Calculated properties

monoclinic hafnium(IV) oxide, H_{i}-F_{O} associate, O site with Hf coordination number 4 and average bond distance 2.20 Å, supercell moment 1 μB for charge -1, 0 μB for charge -2, metastable atomic arrangement for charge -1; HSE06 (remark: it has rearranged away from the named sites; one charge is never the lowest (negative U); such energies were too low in their lab check); optical ionization energy (vertical) for electron detrapping from charge -2: 1.44 eV
monoclinic gallium sesquioxide, N_{O} center, O site type: 3 × Ga at mean 1.91 Å, spin polarization 1 μB at q = +4 and 0 μB at q = +3; HISS (remark: it has rearranged away from the named sites; the same atoms are lower as another defect; one charge is never the lowest (negative U); the spin is unsure; the host also self-traps holes; such values missed their lab check); vertical optical ionization energy, hole to the valence band, initial charge state +4: 3.54 eV